* InNi3S2Zn in #166: r²SCAN phonon-limited resistivity at 300 K along the best direction in r2SCAN 14.48 μΩ cm, ratio of the highest to the lowest resistivity by direction in r2SCAN 2.03, phonon-limited resistivity at 77 K by Ziman's formula in r2SCAN 2.77 μΩ cm, rise of the phonon-limited resistivity with temperature at 300 K in r2SCAN 0.372 % per K, Drude lifetime of the electrons at 300 K 19.6 fs, plasma energy in r2SCAN 3.79 eV
* Na4CO4 in I-42m: a calculation of effective masses (r2SCAN on HSE06's structure, without spin-orbit coupling) (remark: or more) electrons' distance to the next band at their edge 5.00 eV